Formula	Space group	Case	Functional	Remark	Result
GeN<sub>3</sub>Cl	P2<sub>1</sub>/m, monoclinic	-	WC	doubtful	electron effective mass 1.43 m_0
Pt<sub>2</sub>AgGa	I4/mmm, tetragonal	-	r2SCAN	-	formation energy from the elements -0.34 eV per atom
Ti<sub>3</sub>MoAl<sub>2</sub>	P-3m1, trigonal	-	r2SCAN	-	density of states N(E) averaged over approximately E<sub>F</sub> ± 0.2 eV 0.395 states/eV per atom
Y<sub>3</sub>Au<sub>2</sub>In	P4/mmm, tetragonal	-	r2SCAN	-	unit-cell edge length a 3.614 angstrom; lattice parameter c 11.13 angstrom; ρ 8.855 g cm⁻³; mean distance to the closest neighbouring atom 3.119 angstrom; avg. distance from Au to its 8 NNs 3.108 angstrom
Cu2SiS3	Cmc21	-1% biaxial strain in the (001) plane	r2SCAN	without LO-TO splitting	highest Γ-point phonon frequency 563 cm-1
Hf<sub>2</sub>PtS<sub>5</sub>Se	P3m1, trigonal	-	r2SCAN+D3(BJ)	-	softest optical mode frequency at q = 0 (negative if unstable) 21.00 cm-1
Rb<sub>2</sub>AgAuTe<sub>2</sub>	P-6m2, hexagonal	-	HSE06	-	bulk elastic modulus 26 GPa
Li2Nb2Se3Te	P3m1	-	r2SCAN0+SOC	-	cell volume per atom 19.0 Å³ per atom